Compound; Symmetry; Case; Method; Remark; Result
NiAs-type NbS; P63/mmc; r2SCAN structure; LAK; the lattice has imaginary phonons at 295 K in one or more functionals; "specific Sharvin conductance, (0001) plane 0.898 ×10¹⁵ S/m²; specific Sharvin conductance, (10-10) plane 0.990 ×10¹⁵ S/m²; specific Sharvin conductance, (11-20) plane 0.991 ×10¹⁵ S/m²; specific Sharvin conductance, (10-11) plane 0.981 ×10¹⁵ S/m²"
the gas-phase reaction Hf(NEtMe)4 + NH3 → Hf(NH2)(NEtMe)3 + HNEtMe; -; -; ωB97M-V//PBE0-D3(BJ); not checked against measurements; "molar enthalpy of reaction, Δ_rH_m, at 298 K 3.9 kJ/mol; ΔG (298 K, 1 bar) -11 kJ/mol; ΔG (500 K, 1 bar) -22 kJ/mol; ΔG (700 K, 1 bar) -34 kJ/mol"
the gas-phase reaction HCl + Si(OSiH3)3 → H + SiCl(OSiH3)3; -; "second reactant: a molecular model of an E′ centre, which is a threefold Si with an unpaired electron; surface modeled: silica"; transition-state theory with Eckart tunneling on r2SCAN-D4//ωB97X-D3(BJ); not checked against measurements; "decadic logarithm of the reaction rate constant in cm³ per molecule per second at 100 °C in the high-pressure limit -16.2; decadic logarithm of the reaction rate constant in cm³ per molecule per second at 200 °C in the high-pressure limit -15.6; decadic logarithm of the reaction rate constant in cm³ per molecule per second at 300 °C in the high-pressure limit -15.1; decadic logarithm of the reaction rate constant in cm³ per molecule per second at 400 °C in the high-pressure limit -14.7"
wurtzite-type ZnO with lithium substituted on 16.7% and yttrium on 16.7% of the cation sites; -; zero stress, one Zn32Li8Y8O48 special quasirandom structure (SQS), single-domain; DFT (PBEsol); not checked against measurements; "second-order elastic constant C11 146 GPa; second-order elastic constant C12 97 GPa; second-order elastic constant C13 83 GPa; second-order elastic constant C33 149 GPa; second-order elastic constant C44 36 GPa"
β-Ga2O3; C2/m; N(O)–Ga(i) pair, charge +2, on the Ga site with 4 O at 1.84 to 1.87 Å and the O site with 3 Ga at 1.84 to 1.94 Å, atom: Ga with 1 N at 1.81 Å, 3 O at 1.85 to 1.90 Å and 1 Ga at 2.53 Å, part of the defect; DFT (r2SCAN); -; ground-state Bader charge of Ga 1.74 e
dehydrated a-SiO2 (1.4 free OH nm⁻², strained and exposed Si); -; aniline adsorbed, 1.45 nm² supercell; transition-state theory on ωB97M-V//r2SCAN+rVV10; "not checked against measurements; one patch of a glass that a learned potential made; the slab has a lower form"; "activation energy for molecular desorption from the Arrhenius equation at 250 °C 1.72 eV; log10 k_des (k_des in s⁻¹) for desorption of the intact molecule at 150 °C -2.0; log10 k_des (k_des in s⁻¹) for desorption of the intact molecule at 250 °C 1.9; log10 k_des (k_des in s⁻¹) for desorption of the intact molecule at 350 °C 4.5; log10 k_des (k_des in s⁻¹) for desorption of the intact molecule at 450 °C 6.4"
fluorine-passivated Si(100)-2×1 surface with one fluorine atom on each dimer atom; -; "etch step F2(g) → F (on a further Si) + F (on the site's neighbour Si and the site's own Sn), with the surface's Si-Sn (the named bond) parted (the first reaction of F2 near the Sn-Si back bond of (*Si)2SnF2; once the site has reacted with 1 F2; Sn in place of the reacting Si atom), 1.18 nm² surface cell"; r2SCAN+rVV10; -; "change in zero-point energy upon adsorption, before reaction 0.02 eV; ZPE correction to the reaction energy (separated reactants → product) 0.05 eV"
Ni(iPr-amd) adsorbed on Ni-terminated δ-Ni2Si(100) (axes b < a < c); -; iPr-amd: N,N'-diisopropylacetamidinate; RPBE//rev-vdW-DF2; the same calculation in rev-vdW-DF2 missed its lab check; energy of formation from Ni(s), CH4(g), NH3(g) and H2(g) 8.54 eV
interstitial H2O (molecular or as 2 OH) in a-In-Ga-Zn-O with In:Ga:Zn = 1:3:2; -; at a site beside a void where it rests at charge 0 as two hydroxyls, with O bonded to Ga at 1.94 Å, In at 2.32 Å, and O bonded to Ga at 1.89 Å, In at 2.17 Å; HSE06 (relaxed in HSE06); "a learned potential made the glass; not checked against measurements, and a related check on crystals missed; one site in one model"; energy of the hydroxyl pair with respect to the undissociated molecule -0.17 eV
Pt in place of one Mo atom 1.1 Å below the Si-terminated tetragonal MoSi2(112) surface; -; -; rev-vdW-DF2; -; "Pt height above the topmost atoms of the clean surface -1.33 Å; off-site displacement of Pt 0.20 Å; shortest d(Pt–Si) 2.51 Å; shortest d(Pt–Mo) 3.06 Å; Pt Bader charge -1.29 e; largest host-lattice atomic displacement u_max 0.38 Å"
bare Cu(111); -; "reaction [C6H5N]H* + RuO4 → [C6H5N]ORuO2(OH)* at a full inhibitor layer of aniline (bound by aniline → C6H6N* + ½ H2; 5.4 per nm²), 1.48 nm² cell"; rev-vdW-DF2//r2SCAN+rVV10; not checked against measurements; "transition-state level, with the zero of energy at the separated reactants 0.12 eV; barrier height measured from the adsorbed state 0.66 eV; energy of the adsorbed products relative to the separated reactants -1.21 eV"
Hf0.5Zr0.5O2 (polar orthorhombic Pca2₁) doped with Mg on 3.12% of the cation sublattice and charge-balanced by vacancies on 1.56% of O sites; -; (001) film, biaxial strain ε = +1%, one quasi-random cation arrangement in a Zr16Hf15MgO63 cell; DFT-LDA; not checked against measurements; "lattice constant a 5.240 Å; b-axis lattice parameter 5.046 Å; lattice constant c 4.993 Å"
amorphous phase of In-Ga-Zn-O with 4:1:1 cation stoichiometry; -; In atom (bonded to 6 O at 2.07 to 2.28 Å), defect-free quenched configuration #1; DFT (r2SCAN); "such values missed their lab check, which had only other elements; a learned potential made the glass"; "quadrupole coupling constant C_Q of ¹¹⁵In 120 MHz; quadrupole asymmetry parameter η 0.81"
aqueous-phase [ScF3(H2O)3]; -; oct., spin mult. 1; B3LYP-D4/C-PCM with no outer waters; -; "O–H bond length for the most positively charged H 0.971 Å; E_ZPE 201.5 kJ/mol; coordination number of scandium 6"
(0001) face of bare ruthenium; -; ordered monolayer of the carboxylic acid C13H23F3O2 (R-COOH → RCOO* + ½ H2, R = 12,12,12-trifluorododecyl), surface density 3.97 molecules per nm², 1 in each cell; optB88-vdW on rev-vdW-DF2 geometries; not checked against measurements; monolayer formation energy per molecule from the uncoated substrate and the vapor (negative values favorable) -2.81 eV
ZnInGaO4; R3m; B(Ga); r2SCAN with HSE06 band edges + a polaron self-interaction correction; "the host's gap may be too narrow; the carriers probably lie mostly on the host's atoms"; "trap level E_t − E_v (+/0) 1.24 eV; trap depth E_c − E_t (+/0) 1.79 eV"